compound, symmetry, case, theory, remark, result, measured
TaMo₃S₆Se₂, P6̄m2, "As_S (site 3 of 3), substitution level 1/18", PET-MAD-S 1.6 (machine-learned potential), doubtful: it includes the strain energy of another functional's geometry, energy of substitution 1.42 eV, -
BaRhPt₂Ga₄, R3̄m, -, AM05, -, D(E) averaged from about 0.4 eV below to about 0.4 eV above EF 0.423 states/eV per atom, -
Ta6CoSn2, P31m, "Bi substituting for Sn, 1 in 6", PET-MAD-S 1.6 (machine-learned potential), -, energy of substitution 1.15 eV, -
Ge3Si, P21/m, "(100) surface, 13.7 Å film, hydrogen-capped", r²SCAN, -, conduction band minimum below the vacuum level 3.56 eV, -
Ba5Nb4O15, P-3m1, "Na substituting for Ba (site 3 of 3), 1 in 5", PBEsol, -, energy of substitution 5.24 eV, -
La₃CrAlS₇, P6₃, "Se_S (site 1 of 3), substitution level 1/14", r²SCAN, -, calculated maximum gap around the Fermi energy 0.737 eV, -
Mn₅BGe₃, P6₃/mcm, "B_Mn[0] (8-fold site), simulation box of 36 atoms", r²SCAN, -, D(E) averaged from about 0.4 eV below to about 0.4 eV above EF 0.404 states/eV per atom; spin polarization ratio near the Fermi energy -13.34 %; total spin magnetic moment of the cell 50.08 μB; max. atomic spin moment ms 3.014 μB, -
MgPbSnSe₃, P3m1, "(112̄0) surface plane, d_slab = 8.3 Å", HSE06, -, E_vac − E_VBM 5.17 eV, -
Ru4Ir5, I4/mmm, "(110) surface, 11.4 Å film", rMS-RPBEl, -, D(E) averaged from about 0.2 eV below to about 0.2 eV above EF 1.138 states/eV per atom, -
Ir8Pt, I4/mmm, "(101) surface, 3.5 Å film", HSE06, -, calculated band gap 0.00 eV, -
palmierite-type strontium orthovanadate, -, "Ta_V, substitution level 1/4", PBEsol, -, energy of substitution -0.21 eV, -
SnB₂TiO₆, R3̄, "Hf_Ti, substitution level 1/4", HISS, -, calculated maximum gap around the Fermi energy 3.862 eV; calculated E_gap (HOMO-LUMO) 3.862 eV, -
CdZn₅O₆, C222, "V_O[0] (next to 1 Cd and 3 Zn), relative to the pure elements, supercell of 24 atoms", MACE-MPA-0 (machine-learned potential), -, defect formation energy 3.74 eV, -
HfMoSb₄, Cm, "Bi_Sb (next to 3 Hf and 2 Mo), substitution level 1/32", rev-vdW-DF2, -, calculated E_gap (HOMO-LUMO) 0.000 eV, -
Nb5Ga2Sb, I4/mcm, -, HSE06, -, D(E) averaged from about 0.4 eV below to about 0.4 eV above EF 0.247 states/eV per atom, -
RuPt₆Pd, P4/mmm, "Co_Pd, substitution level 1/4", HISS, "doubtful: the cells may be in different spin or electronic states, so their differences needn't come from the stated change", D(E) averaged from about 0.4 eV below to about 0.4 eV above EF 0.573 states/eV per atom, -
PtCu6, R-3, "(10-11) surface, 12.9 Å film", MS0, -, workfunction 4.40 eV, -
M'-type gadolinium tantalate, -, "(010) surface plane, d_slab = 10.9 Å", HSE06, -, net magnetic moment μ 1.17 μB/atom, -
rocksalt silver chloride, Fm3̄m, "Pt_Ag, substitution level 1/16", HISS, doubtful, calculated maximum gap around the Fermi energy 1.537 eV, undoped AgCl (Fm-3m): band gap = 3.3 eV (approximate)
B2 nickel monoaluminide, Pm3̄m, "Hf_Al, dopant: Hf, 6.25%", PBEsol, -, D(E) averaged from about 0.4 eV below to about 0.4 eV above EF 0.442 states/eV per atom, -
pyrite-type palladium pernitride, -, "F_N, substitution level 1/32", PBEsol, "doubtful: the moment doesn't fit the electron count, so bands are partly filled on this k-mesh", total spin magnetic moment of the cell 1.802 μB; max. atomic spin moment ms 0.696 μB, -
Ca14Mg4SN11, P1, -, PBEsol+D3(BJ), "doubtful: the run may have ended in a false, metastable or unconverged electronic or spin state", max. atomic spin moment ms 0.000 μB, -
CaLaPt₂Ni₆B₂, P6/mmm, "B_Pt[0], simulation box of 36 atoms", r²SCAN, -, average displacement of first-nearest-neighbor atoms away from the defect site -0.020 angstrom; largest host-atom relaxation distance 0.066 angstrom, -
SnZnSe₂, P6₃mc, "two-dimensional structure, 3-layer slab", LDA, doubtful: the gap is so narrow that the bands may be crossed or inverted, calculated band gap 0.07 eV, -
Ta₃WRu₂, P4/mmm, "(101) surface plane, d_slab = 9.0 Å", PBEsol, -, calculated band gap 0.00 eV, -
MgYPt2, Fm-3m, -, r2SCAN+SOC, -, D(E) averaged from about 0.2 eV below to about 0.2 eV above EF 0.488 states/eV per atom; average Fermi velocity 7.293 10⁵ m/s, -
Mg₂Cd₃S₅, I4̄m2, "(100) surface plane, d_slab = 8.2 Å", WC, -, E_vac − E_VBM 6.14 eV, -
Ca6As3O2, Fmmm, "Sb substituting for As (8-fold site), 1 in 9", PBEsol, -, D(E) averaged from about 0.4 eV below to about 0.4 eV above EF 0.498 states/eV per atom, -
Ag2HgSiS4, Pmn21, "In substituting for Hg, 1 in 4", PBEsol, -, energy of substitution 0.00 eV, -
In2PAs, P3m1, "Sb substituting for P (site 3 of 4), 1 in 12", r2SCAN+D4, -, energy of substitution 0.46 eV, -
ZrTiSi₄, P1̄, "(010) surface plane, d_slab = 5.0 Å", WC, -, D(E) averaged from about 0.2 eV below to about 0.2 eV above EF 0.465 states/eV per atom, -
IrAl3, P63/mmc, -, r²SCAN, -, ΔHf -0.74 eV atom⁻¹, -